Calculated properties

| Crystal | Symmetry | System | Theory | Remark | Result |
|---|---|---|---|---|---|
| Hf2ZrRu3Fe3Si3 | No. 44 | - | TM | - | mean atomic volume 13.6 A^3/atom |
| TaZr2Ge6 | No. 21 | - | PET-OMat-S (machine-learned potential) | - | compression modulus 122 GPa |
| ordered Sc0.5Al0.5N | No. 123 | biaxially strained by +2.4% in the (001) plane | DFT-PBEsol | - | lowest zone-centre optic mode frequency (negative when imaginary) -55.67 cm^-1 |
| Cd4Zn3S5Te2 | No. 160 | - | Stillinger-Weber (force field) | - | lowest zone-centre optic mode frequency (negative when imaginary) 29.74 cm^-1 |
| KLiSe | Pnma | - | DFT-r2SCAN | - | directionally averaged hole effective mass (harmonic mean) 0.856 m_0; highest Gamma-point phonon wavenumber of the calculated cell 342.8 cm^-1 |
| BaPdZnAl | No. 160 | - | rMS-RPBEl | - | mean atomic volume 25.2 A^3/atom |
| ordered Cd0.6Zn0.4Se0.4S0.4Te0.2 | No. 44 | - | optB88-vdW | doubtful: it includes the strain energy of another functional's geometry | mixing energy relative to Cd3Zn2Se4Te and Cd3Zn2S4Te in the Imm2 structure -0.765 meV atom⁻¹ |
| RuAgO4 | No. 82 | - | OFR2 | - | magnetic moment 0.14 Bohr magnetons per atom |
| TaV2C3 | No. 187 | - | DFT-PBEsol | - | D(E) averaged from about 0.4 eV below to about 0.4 eV above E_F 0.775 states/eV per atom; spin polarization near the Fermi level 2.91 %; Hill-averaged shear modulus G_H 134.3 GPa; Young's modulus E in the Hill approximation 350.0 GPa; c11 495.1 GPa; c12 172.6 GPa |
| Li2RbPSe4 | I-42m | - | vdW-DF-C09 | - | directionally averaged hole effective mass (harmonic mean) 1.485 m_0 |
| Ti4C2AsP | No. 187 | - | DFT-PBEsol | - | D(E) averaged from about 0.2 eV below to about 0.2 eV above E_F 0.580 states/eV per atom; Hill-averaged shear modulus G_H 86.21 GPa; Young's modulus E in the Hill approximation 224.5 GPa; c11 247.8 GPa; c12 160.9 GPa; c13 141.3 GPa |
| HfIr2Si2 | No. 139 | - | DFT-r2SCAN | - | formation energy -0.91 eV/atom |
| Co2RuSi2 | No. 139 | biaxially strained by +1% in the (001) plane | optB88-vdW | - | D(E) averaged from about 0.2 eV below to about 0.2 eV above E_F 1.309 states/eV per atom |
| ordered In0.8Al0.2As0.2Sb0.8 | No. 160 | - | SOGGA | - | formation energy -0.03 eV/atom |
| ordered Cd0.2Hg0.4Zn0.4S | No. 160 | - | DFT-HSE06 | - | mean atomic volume 23.4 A^3/atom |
| MgYZn2Pb | No. 119 | - | DFT-HSE06 | - | D(E) averaged from about 0.2 eV below to about 0.2 eV above E_F 0.190 states/eV per atom; Hill-averaged shear modulus G_H 34.75 GPa; Young's modulus E in the Hill approximation 87.36 GPa; c11 93.73 GPa; c12 50.87 GPa; c13 33.11 GPa |
| Sc2ZrTiCu8 | I4/mmm | - | DFT-PBEsol | without LO-TO splitting | highest phonon wavenumber at q = 0 (without LO–TO splitting) 282 cm^-1 |
| ordered LiBeAs0.25P0.75 | No. 44 | - | HSE12 | without LO-TO splitting | highest phonon wavenumber at q = 0 (without LO–TO splitting) 723 cm^-1 |
| MgY2S3 | P-3m1 | - | DFT-HSE06 | doubtful: it includes the strain energy of another functional's geometry | formation energy -1.97 eV/atom |
| CdSiAsN | No. 24 | - | DFT-HSE06 | - | D(E) averaged from about 0.4 eV below to about 0.4 eV above E_F 0.028 states/eV per atom |
| TiNiCuSi2 | No. 119 | - | DFT-PBEsol | - | c33 298.0 GPa; c44 78.21 GPa; direction-averaged Drude plasma frequency 4.060 eV; ω_p (basal plane) 4.099 eV; ω_p ∥ c 3.980 eV; directionally averaged resistivity–mean free path product 13.69 10⁻¹⁶ Ω m² |
| TaNi2Ga | Fm-3m | - | DFT (LDA) | - | D(E) averaged from about 0.2 eV below to about 0.2 eV above E_F 0.529 states/eV per atom; average v_F 3.784 10⁵ m/s |
| Au2AgZn | No. 123 | 9 GPa | DFT-HSE06 | - | calculated energy gap 0.00 eV |
| Ca3MgN | No. 221 | - | HSE12+SOC | - | D(E) averaged from about 0.2 eV below to about 0.2 eV above E_F 0.400 states/eV per atom |
| BaCu2P2 | No. 129 | - | DFT-HSE06 | - | mean atomic volume 18.2 A^3/atom |
| KCdSbBrCl5 | No. 1 | - | PET-OMAD-S (machine-learned potential) | - | formation energy -1.20 eV/atom |
| NaBO2 | No. 36 | uniaxial strain ε = -3% along [010] | DFT-r2SCAN | without LO-TO splitting | highest phonon wavenumber at q = 0 (without LO–TO splitting) 1470 cm^-1 |
| Cu4Zr2Se3S3 | Cm | - | DFT-HSE06 | - | calculated energy gap 1.22 eV |
| Sc2GeSe4 | No. 166 | - | HLE17 | - | calculated energy gap 0.00 eV |
| Ba3PbSn2O9 | No. 164 | - | HSE03 | without LO-TO splitting | highest phonon wavenumber at q = 0 (without LO–TO splitting) 749 cm^-1 |
| Sc2IrCu | Fm-3m | - | DFT-PBEsol | - | D(E) averaged from about 0.2 eV below to about 0.2 eV above E_F 0.590 states/eV per atom; average v_F 4.833 10⁵ m/s |
| TiGeO4 | No. 119 | - | DFT-r2SCAN | - | lowest zone-centre optic mode frequency (negative when imaginary) 197.9 cm^-1 |